Computed values

- PbSnGeSiO8 (space group P2, No. 3): PBEsol alloy formation enthalpy from the P2 parent compounds SnGe2SiO8 and SnPb2SiO8 51.93 meV atom⁻¹